NaBH4 [Pnma] by DFT (r2SCAN) -> formation energy from the elements -0.38 eV/atom; vs expt.: NaBH4 (Fm-3m): formation enthalpy = -188.6 kJ/mol (298 K)
MgSrB12 [P4/mmm] by hybrid DFT (HSE06) -> calculated direct gap E_g^dir 0.75 eV, calculated band-gap energy (incl. SOC) 0.76 eV
LaPdBi [P63/mmc] by r2SCAN+rVV10 -> ε_2 at 0.5 eV excluding the intraband (Drude) term 3.7, ε_2 at 0.75 eV excluding the intraband (Drude) term 2.0, ε_2 at 1 eV excluding the intraband (Drude) term 3.0, ε_2 at 1.25 eV excluding the intraband (Drude) term 39, ε_2 at 1.5 eV excluding the intraband (Drude) term 27, ε_2 at 2 eV excluding the intraband (Drude) term 20
Fe4RuRh15 [P4/mmm] by DFT (r2SCAN) -> total magnetic moment per atom 0.00 μ_B/atom